OFR2 gives Mg₅Rh₄Pt (P4/mmm) a mean density of states in a window of roughly ±0.2 eV centred on E_F of 0.511 states/eV per atom.
r2SCAN meta-GGA predicts that the (001) face of Ir₂PtGe₄ (C2/m) (16.9 Å film) has a specific surface energy of 1.45 J/m2.
HSE06 hybrid DFT predicts that a Mn substitutional on Li (site 2 of 2) in antifluorite Li₆CoO₄ (4.17% Mn) (remark: doubtful: the result may have an error that comes from the set-up or the analysis) has an average bond length at the dopant site (4 nearest neighbors) of 2.233 Å.
r2SCAN meta-GGA predicts that a (010) film of Cu2SiS3 (about 11 Å thick (on the ordered crystal's own axes), with O for the outermost S) has an ionisation energy of 4.53 eV.
HSE06+D3 gives Hf3TiS4Se4 (Pm) a theoretical lowest direct band-gap energy E_dir of 1.121 eV.
DFT (PBEsol) gives an As substitutional on O (2-fold site) in palmierite-type Ba₃Nb₂O₈ (R-3m) (1 in 16) a total magnetic moment per cell of 1 Bohr magnetons and a maximum spin magnetic moment on a single atom of 0.374 Bohr magnetons.
DFT (PBEsol) gives the (001) surface of CrPd5Au6 (Immm) (17.9 Å film) (remark: not the ground state) a total magnetic moment per atom of 0.32 Bohr magnetons per atom.
DFT (PBEsol) predicts that a neutral As interstitial in Ta3As (P1) (32-atom cell, As-rich) has a defect formation energy of 3.49 eV.
HISS gives the (110) face of Y₅P₄S (I4/m) (12.5 Å film) a theoretical band gap of 0.00 eV.
HSE06+D3(BJ) gives P substituting for Se in HfSnS3Se (P-1) (1 in 4) a theoretical largest energy gap near the Fermi level of 0.789 eV and a theoretical energy separation between the highest filled and lowest empty states of 0.000 eV.
r2SCAN meta-GGA gives Ti4InGeC2 (P-6m2) a formation energy per atom of -0.88 eV atom⁻¹.
DD-RSH-CAM gives an As substitutional on Te (site 3 of 5) in W₄Se₃Te₅ (P3m1) (1 in 15) a theoretical energy separation between the highest filled and lowest empty states of 0.000 eV.
DFT (PBEsol) gives VSi₂O₆ (C2/c) a formation energy per atom of -2.63 eV atom⁻¹.
r2SCAN meta-GGA gives a neutral Cd-on-Zn antisite (next to 1 S and 3 Se) in Cd2ZnSSe2 (P3m1) (36-atom cell) a mean outward displacement of first-shell atoms from the defect site of 0.158 Å and a maximum host-atom displacement of 0.163 Å.
r2SCAN meta-GGA gives a neutral interstitial B atom in V₁₅Al (Pm-3m) (32-atom cell, V-rich) a defect formation energy of 0.38 eV.
r2SCAN meta-GGA predicts that an As substitutional on Si (site 4 of 4) in La₂NiCuSi₄ (C2) (1 in 16) has a unit-cell edge length a of 4.285 Å, a b-axis lattice constant of 16.73 Å, a c of 4.119 Å, an average bond length at the dopant site (4 nearest neighbors) of 2.450 Å and an atomic volume change ΔΩ/Ω_0 of 0.727 %.
PET-OMat-S (machine-learned potential) gives MgLaAg (P-62m) a formation energy per atom of -0.28 eV atom⁻¹.
r2SCAN+D3(BJ)-ATM predicts that the (010) face of Ga₂Ge₂O₇ (P2₁/c) (4.9 Å film) has a theoretical lowest direct band-gap energy E_dir of 2.767 eV.
DFT-LDA gives Sb substituting for Ge (next to 6 Se) in SnGeSSe3 (P3m1) (1 in 6) (remark: doubtful) a total magnetic moment per cell of 0.028 Bohr magnetons and a maximum spin magnetic moment on a single atom of 0.003 Bohr magnetons.
HSE06 hybrid DFT gives CsVSSe2 (P-1) (remark: doubtful: the cell's symmetry or starting geometry may have kept it from a lower structure) a maximum spin magnetic moment on a single atom of 1.153 Bohr magnetons.
BEEF-vdW predicts that the (110) surface of Al2PSb (I-42d) (4.1 Å film) has an electron affinity (EA) of 3.82 eV.
DFT (PBEsol) gives a neutral vacant Sc site in Sc₂HfPt₉ (P4/mmm) (24-atom cell) a mean density of states in a window of roughly ±0.4 eV centred on E_F of 0.675 states/eV per atom.
WC gives beta-PdCu a mean density of states in a window of roughly ±0.4 eV centred on E_F of 1.121 states/eV per atom.
HSE06 hybrid DFT gives the (11-20) face of SrCu₂Se₂ (P-3m1) (8.2 Å film) a theoretical lowest direct band-gap energy E_dir of 1.865 eV.